Q: What does DFT (PBEsol) give for Au2InSn (space group I-4m2)?
A: The volume is 20.4 Å³/atom.

Task: estimate the DFT (PBEsol) result for Sn4SSe2Te (space group Cmmm).
Answer: volume 26.7 Å³/atom